First-principles data

[r²SCAN] TiTaMn in I4mm, (110) surface, 10.7 Å film: density of states within about 0.2 eV of the Fermi level = 0.744 states/eV per atom
[WC] La2BiTe in I41/amd, (110) surface, 9.2 Å film: density of states within about 0.2 eV of the Fermi level = 0.573 states/eV per atom